TM predicts that the (100) surface of MgRu2Sn2 (space group P4/mbm) (7.4 Å film) has a work function of 4.5 eV.